monoclinic TlGaS2 [C2/c]; r2SCAN+rVV10; mass density 5.71 g cm⁻³; formation energy with respect to competing phases -50 meV atom⁻¹; crystal binding energy relative to isolated atoms 3.65 eV per atom; vs lab value: density 5.72 g/cm³ (single crystal, 293 K)
Ir10Au22Be15 [P2/m], compare: mixture; LDA against the same mixture relaxed again; energy above the competing phase assemblage in the local-density approximation 11 meV atom⁻¹